Pt3NiGeSi3 (Pm) (+1% uniaxial strain along [100]) was studied in DFT-PBE, where its theoretical band gap equals 0.00 eV.

Within r²SCAN+rVV10, Sn2S3Se (P2/m) is found to have a theoretical band gap of 1.24 eV.

Within DFT-HSE06, Cr2TiS4 (C2/m) is found to have a theoretical band gap of 0.00 eV.

CsLiO (Cmcm) was studied in DFT-HSE06, where its theoretical band gap equals 2.84 eV.

LiBiSeTe (Pmn21) (+2% uniaxial strain along [001]) was studied in PBE0@PBE, where its theoretical band gap equals 2.00 eV.

SbAsF6 (Pm) was studied in r²SCAN+D3(BJ), where its theoretical band gap equals 5.14 eV.

Within MS2, GeBi2Sb2Te7 (P-3m1) (-3.6% biaxial strain in the (0001) plane) is found to have a theoretical band gap of 0.00 eV.

Within DFT-PBE, CuZnAsF (P3m1) (at 6 GPa) is found to have a theoretical band gap of 0.00 eV.

Ag2TaNbO6 (R3) (+2% biaxial strain in the (0001) plane) was studied in rev-vdW-DF2, where its theoretical band gap equals 2.01 eV.

indium monophosphide was studied in WC, where its theoretical band gap equals 0.33 eV. Experimentally, it has a band gap of 1.35 eV (sphalerite, at Γ).

Within HSE06@PBE, a sheet of HfSn2S4Se2 is found to have a theoretical band gap of 1.39 eV.

Within MS2, Li2TlIn (F-43m) is found to have a theoretical band gap of 0.00 eV.

Within DFT-HSE06, AgCdVO4 (Pnma) (-3.6% uniaxial strain along [001]) is found to have a theoretical band gap of 3.35 eV.

Within LAK, Mg3Ti2O7 (Cmc21) is found to have a theoretical band gap of 3.46 eV.

Within WC, Au3Pd2Cu2Al2 (P3m1) is found to have a theoretical band gap of 0.00 eV.

KPb2PCl2 (P-6m2) was studied in GW (G0W0 from LDA), where its theoretical band gap equals 0.84 eV.

Within r²SCANh, TlY2CuS4 (Cmcm) is found to have a theoretical band gap of 1.58 eV.

Within optB88-vdW, SnSi4C5 (P3m1) is found to have a theoretical band gap of 1.20 eV.

t-zirconium(IV) oxide (at 6 GPa) was studied in DFT-PBE, where its theoretical band gap equals 4.04 eV. In the lab, ZrO2 (tetragonal, P42/nmc) at ambient pressure shows a band gap of 5.8 eV.

2H-CuAlO2 (P63/mmc) (at 4 GPa) was studied in TPSS, where its theoretical band gap equals 2.14 eV.

InAlGa2O6 (R3) was studied in GW (G0W0 from PBE), where its theoretical band gap equals 4.46 eV.

In2Ga3PSb4 (R3m) was studied in DFT-r2SCAN, where its theoretical band gap equals 0.00 eV.

Within DFT (LDA), BC2N (Pmm2) (+3% uniaxial strain along [010]) is found to have a theoretical band gap of 1.54 eV. Measurements on unstrained BC2N (phase not stated) find a band gap of 2.0 eV.

Within SCAN, lutetium scandium oxide (R3m) (+3% uniaxial strain along [0001]) is found to have a theoretical band gap of 3.53 eV.

WSiO4 (P-421m) was studied in DFT-PBE (remark: doubtful: the gap is so narrow that the bands may be crossed or inverted), where its theoretical band gap equals 0.08 eV.

Within LAK, WNiCuAl (P4mm) is found to have a theoretical band gap of 0.00 eV.

WHfSi2O8 (Imm2) was studied in DFT-PBEsol, where its theoretical band gap equals 0.15 eV.

InNbC2 (P63mc) was studied in DFT-PBE, where its theoretical band gap equals 0.48 eV.

Within DFT-PBEsol, CoFe (Cmmm) (-1% uniaxial strain along [001]) is found to have a theoretical band gap of 0.00 eV. In the lab, unstrained CoFe (phase not stated) shows a band gap of 0 eV (metallic, no gap).

arsenenic acid (R-3) was studied in DFT-r2SCAN, where its theoretical band gap equals 3.27 eV.

beta-copper monochloride was studied in PBEsol+D3(BJ), where its theoretical band gap equals 1.09 eV. Experimentally, CuCl (F-43m) has a band gap of 3.35 eV (298 K, direct).

Within optB88-vdW, Ba10N5ClBr4 (R-3m) (+1.5% uniaxial strain along [11-20]) is found to have a theoretical band gap of 1.13 eV.